According to PBEsol, the band of the bend of OH bonded to Hf (mixed with the torsion of OH bonded to Hf; one mode per cell) at the reacting site after the step O-HfBr3* + H2O → O-HfBr2(OH)* + HBr (earlier: HfBr4 binds at O-H and loses Br as HBr) on OH-terminated α-cristobalite SiO2(101) with 4.9 single Si-OH groups per nm² (1.6 nm² surface cell) (remark: such values missed their lab check in r2SCAN+rVV10; the product may have lower forms; less sure, as it couples to atoms that were held) has a harmonic frequency ω of 618 1/cm.